Within DFT (r2SCAN), Zr<sub>2</sub>AgAl<sub>2</sub> (space group P4/mbm) is found to have a calculated energy band gap of 0.00 eV.